First-principles data

MnPd2Au (P4/mmm) | r²SCAN | permittivity at 633 nm (ε1): 7.0 | permittivity at 633 nm (ε2): 31
FeC6O4Cl2·3H2O (C2/c) | r2SCAN+U+rVV10 | energy above hull: 200 meV/atom | density: 2.28 g/cm³